DFT results

Formula & Space group & Theory & Density of states N(E) averaged over approximately EF ± 0.4 eV [states/eV per atom] \\
\hline
AlInGaBSb₄ & Pm & rev-vdW-DF2 & 0.074 \\